formula  space group  system  functional  remark  result
unmodified aluminum (111)  -  ordered monolayer of the phosphonic acid C11H23O3P (R-PO(OH)2 → RPO3H* + ½ H2, R = undec-10-enyl), molecular coverage 4.84 nm⁻², 1 per periodic cell  rev-vdW-DF2  this kind of calculation missed its lab check; such tilts were far too large  tilt of the tails from the surface normal 34 degrees
cubic Sc2O3  Ia-3  interstitial Au  r2SCAN with HSE06 band edges  a lower state may be missing; spin-orbit coupling matters here, and is left out; less sure for a partly filled d or f shell; an unsure finite-size correction; the host's gap may be too narrow  transition level above valence band (+4/+3) 0.64 eV; transition level below conduction band (+4/+3) 5.05 eV; transition level above valence band (+3/+2) 0.90 eV; transition level below conduction band (+3/+2) 4.79 eV
extra Rh atom in H-free amorphous silicon oxycarbide with 9% C  -  q = -1, EF = Eg/2 above the VBM, average of the lowest-energy sites of all cells  HSE06 on r2SCAN geometries  not checked against measurements; the glass is a bond-switching model  solution energy (against a free Rh atom) -1.47 eV
monoclinic HfO2  P21/c  C–Ba defect pair (CO–BaHf), charge +1, spin 1/2, on the O site with 3 Hf at a mean 2.08 Å, about C1 symmetry, nucleus: O with 1 C at 1.40 Å and 3 Hf at 2.23 to 2.40 Å, 1.4 Å from the atom with the most spin  PBEsol on HSE06 geometries  this charge is never the stable one  isotropic ¹⁷O hyperfine coupling a -10.3 MHz; axial ¹⁷O hyperfine coupling b (A∥ = a + 2b) -17.2 MHz; quadrupole coupling eQVzz/h of ¹⁷O -6.22 MHz; net spin on the atom (in its Voronoi cell) 0.104 electrons
amorphous phase of In-Ga-Zn-O with 10:1:1 cation stoichiometry  -  O atom (bonded to 3 In and 1 Zn; 3.43 Å from the defect) at an O vacancy holding one H (charge -1; as H on metal; the missing O was bonded to 4 In; nearest metals In at 1.7 Å, In at 1.9 Å, In at 2.6 Å, In at 2.6 Å and In at 4.0 Å)  r²SCAN  such values missed their lab check; a learned potential made the glass; it may ionize in a larger cell; metals trap two of the electrons, and in HSE06 such forms are almost never as stable as charge +1  quadrupole coupling C_Q of ¹⁷O -2.07 MHz; field-gradient asymmetry η 0.87
substitutional Al on the Si site near the interface of SiO2 on the polar faces of Al0.25Ga0.75N  -  1.9 Å into the amorphous SiO2 from interface 2, the N face, (000-1), of Al0.25Ga0.75N against SiO2, at a site bonded to 1 N + 3 O, Fermi level at the VBM of Al0.25Ga0.75N, against fcc Al and Si  HISS  one site in one model; includes a wider rearrangement of the stack; a hybrid's energy for a metal is a doubtful reference; not checked against measurements  formation energy (charge +1) -0.10 eV
MoF6(ads) → MoF5(ads) + F(ads) on Mo3Si(110) (Si termination, Cl precoverage 7.4 nm⁻²)  -  cell cross-section 1.35 nm^2  optB88-vdW//rev-vdW-DF2  the same calculation in rev-vdW-DF2 missed its lab check on clean surfaces' barriers; the layer rearranges into a higher form than its reference, and a lower one may exist  activation barrier from the adsorbed reactant 0.17 eV
ZrHfO4  Pc  Ga–C defect pair (GaHf–CO), polar orthorhombic phase, Hf and Zr in alternate (001) planes, charge +1, at a 4-fold site of O, C1 symmetry, local vibrational mode: the 2nd highest of 2, an asymmetric O-C-Zr stretch  PBEsol at r2SCAN's lattice  its lab check passed, but had no case like this; may lie within the host's longitudinal optical band  harmonic wavenumber 807 cm-1